{"compound": "TiZrN(001)", "space_group": "C2/m, monoclinic", "system": "4.9-Å-thick slab", "method": "r2SCAN+SOC", "electron work function [eV]": 3.8}
{"compound": "In2AuPd8(001)", "space_group": "Immm, orthorhombic", "system": "12.0-Å-thick slab", "method": "r2SCAN+SOC", "electron work function [eV]": 4.8}
{"compound": "MnCoAlB2", "space_group": "Amm2", "system": "(010) surface, 5.8 Å film", "method": "GGA-PBEsol", "electron work function [eV]": 4.8}
{"compound": "corundum-type V2O3", "space_group": "R-3c", "system": "(11-20) surface, 9.5 Å film", "method": "vdW-DF-cx", "electron work function [eV]": 3.9, "experiment": "V2O3 (R-3c): work function 4.9 eV (photoemission spectroscopy)"}
{"compound": "ZnIr2Zr(110)", "space_group": "Fm-3m, cubic", "system": "4.4-Å-thick slab", "method": "rev-vdW-DF2", "electron work function [eV]": 4.5}
{"compound": "Ga2ZnMgSr(100)", "space_group": "I-4m2, tetragonal", "system": "4.4-Å-thick slab", "method": "r2SCAN+D3(BJ)-ATM", "electron work function [eV]": 2.9}
{"compound": "Ni5Si(10-10)", "space_group": "P-62m, hexagonal", "system": "3.7-Å-thick slab", "method": "HSE", "remark": "doubtful", "electron work function [eV]": 3.9}
{"compound": "In3Au(100)", "space_group": "Pmmn, orthorhombic", "system": "10.4-Å-thick slab", "method": "r²SCAN", "electron work function [eV]": 4.0}